First-principles data

Task: estimate the r²SCAN result for SnNi6Hf (P-6m2).
Answer: ΔHf -0.27 eV atom⁻¹

Task: estimate the PET-OMAD-S (machine-learned potential) result for AlAgSiSe4 (I-4).
Answer: min. optical phonon freq. at Γ (imag. as negative) 49.90 1/cm